First-principles data

Task: estimate the r2SCAN+rVV10 result for hexagonal AcCl3(11-20) surface in P63/m (Cl termination above Cl, from the bulk band edges).
Answer: electron affinity χ 2.60 eV

Task: estimate the HSE06 result for the (010) surface of C12H10Eu2O16 in P-1 (ending in O over O and EuH, from the bulk band edges).
Answer: electron affinity χ 5.11 eV

Q: What does HSE06 give for monoclinic Cu(IO3)2(001) surface in P21/m (2 O termination above I, from the bulk band edges)?
A: The electron affinity χ is 3.83 eV.

Q: What does HSE06 give for cubic Ba2CaSeO6(100) surface in Fm-3m (O termination above 2 Ba, from the bulk band edges)?
A: The electron affinity χ is 0.68 eV.